Simulation summary

When tetragonal ZnTi2Zr3 (space group P4/mmm, #123) is calculated with HISS (remark: without LO-TO splitting), the top zone-centre optical mode is 243 cm⁻¹.